DFT results

Calculations on LiAlSi2N4 (Pc) with r2SCAN yield a volumetric mass density of 3.13 g/cm³, a decomposition energy (negative if stable) of 2 meV atom⁻¹ and a crystal binding energy relative to isolated atoms of 5.60 eV/atom.

With r2SCAN, we obtain for beta-dicobalt chloride trihydroxide a volumetric mass density of 3.51 g/cm³, a decomposition energy (negative if stable) of -8 meV atom⁻¹ and a crystal binding energy relative to isolated atoms of 4.03 eV/atom.